| Formula | System | Method | Remark | Result |
|---|---|---|---|---|
| gaseous MoCl3(NEt2) | name: trichloro(diethylamido)molybdenum | G0W0@ωB97X-D3(BJ)//ωB97X-D3(BJ) | not checked against measurements | binding energy of occupied level 1, counted from the highest, with levels of like energy grouped 8.1 eV; binding energy of occupied level 2, counted from the highest, with levels of like energy grouped 8.6 eV; binding energy of occupied level 3, counted from the highest, with levels of like energy grouped 9.9 eV; binding energy of occupied level 4, counted from the highest, with levels of like energy grouped 10.7 eV; binding energy of occupied level 5, counted from the highest, with levels of like energy grouped 11.0 eV; binding energy of occupied level 6, counted from the highest, with levels of like energy grouped 11.4 eV |
| amorphous In-Ga-Zn oxide (In:Ga:Zn = 1:2:1) | O atom (bonded to 2 In and 2 Ga; 2.78 Å from the defect) at interstitial H (charge +1; as a hydroxyl; nearest metals Ga at 2.3 Å, Ga at 2.6 Å, In at 2.7 Å, Ga at 2.8 Å and In at 3.0 Å) | r2SCAN | such values missed their lab check; a learned potential made the glass | C_Q(¹⁷O) -2.14 MHz; ηQ 0.84 |
| a-In–Ga–Zn–O with cation ratio In:Ga:Zn = 2:3:1 | O atom (bonded to 1 In and 2 Ga; 3.08 Å from the defect) at an O vacancy holding one H (charge +1; as H on metal; the missing O was bonded to 1 In and 2 Ga; nearest metals Ga at 1.8 Å, In at 1.9 Å, Ga at 2.8 Å, Ga at 3.3 Å and Ga at 3.4 Å) | r2SCAN | not checked against measurements; a learned potential made the glass; without the cell's charged background, about 0.2 eV higher per unit of positive charge; with the core hole its sign may differ | initial-state O 1s core-level shift (CLS) from the mean O binding energy in the defect-free film 0.10 eV; change in the atom's initial-state O 1s binding energy on introducing the defect 0.13 eV |
| bilayer of GaSe-type GaInS2 (S-In-Ga-S from the bottom) on GaSe-type GaInS2 (S-Ga-In-S from the bottom) sliding from AbbA BaaB to AbbA CbbC stacking | stacking sequence read from the bottom up, capital letters denote anions | LDA | not checked against measurements; the LDA lacks long-range dispersion | interlayer binding energy (in AbbA BaaB stacking) 9.07 meV/Å² |